Simulation summary

OFR2 gives sodium palladium selenide (Na2PdSe2) in Cmc21 a formation energy from the elements of -0.86 eV/atom.

mBEEF gives barium praseodymium ruthenium oxide (Ba2PrRuO6) in P4/mmm (P4/mmm order with 67% unlike pairs) a magnetic moment of 0.31 μB per atom.

r²SCAN+rVV10 gives intermetallic CoIn2 in Fddd (at 10 GPa) a N(E) within ~0.4 eV of EF of 0.798 states/eV per atom.

PBEsol+DMFT gives intermetallic MnPt9Au2 in P4/mmm a largest local d moment surviving at long times in the paramagnet of 4.019 Bohr magnetons and a largest instantaneous d-electron local moment of 4.122 Bohr magnetons.

DFT-LDA predicts that Sn3Br2I4 in P-3m1 has a computed smallest direct gap of 1.546 eV.

r2SCAN meta-GGA predicts that sodium gold telluride (Na3AuTe2) in I4132 (+3.6% uniaxial strain along [111]) has a V/N of 30.8 A^3/atom.

DFT (PBEsol) gives intermetallic PdNi2 in P-3m1 (remark: doubtful) a magnetic moment of 0.53 μB per atom.

DFT (PBEsol) gives strontium platinum gallium silicide (SrPtGa2Si) in I4mm (at 2.5 GPa) a V/N of 18.9 A^3/atom.

HSE06 hybrid DFT predicts that magnesium zinc sulfide (MgZnS2) in Pmc21 has a unit cell dimension a of 3.921 angstrom, a b-axis lattice constant of 6.808 angstrom, a c-axis lattice parameter of 6.376 angstrom, a D_calc of 3.001 g/cm3, an avg. NN distance rNN of 2.373 angstrom and a minimum distance from S to its nearest neighbors of 2.347 angstrom.

HSEsol gives bismuth tantalum sulfide (BiTaS4) in Pnna a computed band gap Eg of 0.53 eV.

rVV10 predicts that niobium titanium molybdenum sulfide (NbTiMoS6) in P3m1 (-1% biaxial strain in the (0001) plane) (remark: doubtful: the average over energy may be far from the value at the Fermi level itself, and can even change the other way) has a N(E) within ~0.2 eV of EF of 0.477 states/eV per atom.

rVV10 predicts that intermetallic V5Pb in Cmmm has a N(E) within ~0.2 eV of EF of 0.947 states/eV per atom.

PET-OMat-S+D3(BJ) (machine-learned potential) gives bismuth indium sulfide (Bi3InS6) in R3m a V/N of 24.7 A^3/atom.

DFT (PBEsol) predicts that CuNb in Pm-3m (remark: without LO-TO splitting) has a maximum zone-center phonon frequency (no LO-TO splitting) of 163 cm-1.

AM05 predicts that B2 TiRu (+1.5% uniaxial strain along [111]) has a N(E) within ~0.2 eV of EF of 0.248 states/eV per atom, an average band velocity magnitude at EF of 7.328 10⁵ m/s, a total energy per atom referenced to zero strain of 2.330 meV/atom and a uniaxial stress σ (positive in tension) of 3.530 GPa.

Stillinger-Weber (force field) predicts that cadmium mercury zinc telluride (CdHgZn2Te4) in Pm (remark: without LO-TO splitting) has a maximum zone-center phonon frequency (no LO-TO splitting) of 266 cm-1.

HSE06 hybrid DFT gives titanium indium oxide (Ti4InO3) in P63/mmc a computed band gap Eg of 0.00 eV.

HSE06 hybrid DFT predicts that hafnium silicide (Hf2Si) in I4/mcm (+1.5% uniaxial strain along [100]) has a N(E) within ~0.2 eV of EF of 0.245 states/eV per atom.

DFT (PBEsol) predicts that strontium palladium bromide (SrPdBr6) in R-3 has a V/N of 29.2 A^3/atom.

rev-vdW-DF2 gives Ge3Bi2Te6 in R-3m a formation energy from the elements of -0.15 eV/atom. In the lab, it shows a formation enthalpy of -234 kJ/mol.

DFT (PBEsol) gives Hg5Cd2Te7 in R-3m (on the lattice of Hg5Zn2Te7) a computed band gap Eg of 0.00 eV.

HSE03 gives intermetallic NiPd2Fe in P4/mmm (+2% biaxial strain in the (001) plane) a computed band gap Eg of 0.00 eV.

HSE06 hybrid DFT predicts that LaTaO4 in Cmc21 (remark: doubtful: it includes the strain energy of another functional's geometry) has a formation energy from the elements of -3.40 eV/atom.

mBJ predicts that scandium aluminum nitride (ScAl2N3) in Amm2 has a reciprocal of the direction-averaged inverse hole effective mass of 0.501 m0.